formula; case; method; remark; result
O vacancy near the interface of SiO₂ on Si₃N₄; 1.5 Å from interface 1 in a-SiO₂, coordinated by 2 Si; TASK; "one site in one model; one charge is only metastable; includes a wider rearrangement of the stack; not converged with the cell's size; the same calculation in HSE06 missed its lab check"; +2/0 trap level above the valence band edge of amorphous Si₃N₄ -0.44 eV
near-interface Si vacancy in Si₃N₄/Si(001); depth 9.3 Å in Si (interface 2), site coordinated by 4 Si; HSE06; "one site in one model; a nearby site is lower; a lower state of another sort isn't counted; this method missed its lab check"; "+1/0 trap level above the valence band edge of amorphous Si₃N₄ 1.50 eV; CTL (+1/0) depth below the a-Si₃N₄ CBM 2.95 eV"
vacant N site near the interface of Si₃N₄ on both polar faces of GaN; 1.2 Å into amorphous Si₃N₄ from interface 1 (Ga face, (0001), of GaN), site bonded to 1 Ga + 2 Si; HSE06; "one site in one model; the glass itself may hold the carrier; this method missed its lab check"; "+1/0 trap level above the valence band edge of amorphous Si₃N₄ 2.22 eV; CTL (+1/0) depth below the a-Si₃N₄ CBM 2.23 eV; thermodynamic charge transition level ε(0/-1) referenced to the GaN valence band maximum 2.89 eV; E_CBM(GaN) − ε(0/-1) 0.32 eV; 0/-1 trap level above the valence band edge of amorphous Si₃N₄ 2.40 eV; CTL (0/-1) depth below the a-Si₃N₄ CBM 2.05 eV"
missing N atom near the interface of amorphous Al₂O₃ with amorphous Si₃N₄; interface 2, depth 0.2 Å into a-Si₃N₄, CN(Al) = 2, CN(Si) = 2; TASK; "one site in one model; the defect moves or rebonds away from this site; includes a wider rearrangement of the stack; not converged with the cell's size; the same calculation in HSE06 missed its lab check"; +3/0 trap level above the valence band edge of amorphous Si₃N₄ 1.48 eV